At the r2SCAN level, ordered Ga0.6Al0.4 (space group Fdd2) shows a hyperbolic bandwidth of 0.00 eV and a mean imaginary part of the interband dielectric function from 800 to 2500 nm of 109.
At the r2SCAN level, NiCu3Al4 (space group P4/mmm) shows a real dielectric function ε1(633 nm) of -10 and an imaginary part of the dielectric function at 633 nm of 32.
At the r²SCAN+rVV10 level, Sr2BaAsN (space group P4/mmm) shows a volume per atom of 27.9 A^3/atom.
According to r2SCAN, Cr2Y2C3 (space group C2/m) has a (ρλ)_max (worst transport axis) of 53.6 ×10⁻¹⁶ Ω m².